Computed values

compound	symmetry	system	functional	calculated Eg [eV]	experimental value
Bi2GeSeTe3	R3m, No. 160	-	vdW-DF	0.28	-
GaInO7Zn4	P6_3/mmc, No. 194	+2.4% biaxial strain in the (0001) plane	HSE03	2.34	GaInO7Zn4 (amorphous): optical gap = 2.85 eV (298 K, nominal target composition, film Zn content differs, Tauc plot)
MoN2Zr	P-3m1, No. 164	+1% biaxial strain in the (11-20) plane	GGA-PBE	0.00	-
GeSiO4	Cmmm	-	SCAN	3.58	-